Si-for-C substitution in the near-interface region of the SiO2/4H-SiC(11-20) stack, at a depth of 6.8 Å in the 4H-SiC from interface 1, site bound to 4 Si / HISS (remark: one site in one model; one charge is only metastable; the same calculation in HSE06 missed its lab check) / +2/+1 trap level above the valence band edge of 4H-SiC -0.12 eV
interstitial O near the interface of Al2O3 on 4H-SiC(0001), 0.4 Å into the amorphous Al2O3 from interface 2, the C face, (000-1), of 4H-SiC against Al2O3, bonded to 3 Si at charge +2, bonded to 2 Al + 1 C at charge -2 / r²SCAN (remark: one site in one model; includes a wider rearrangement of the stack; the defect moves or rebonds away from this site; its depth differs with its charge; the same calculation in HSE06 missed its lab check) / +2/-2 trap level above the valence band edge of 4H-SiC 0.77 eV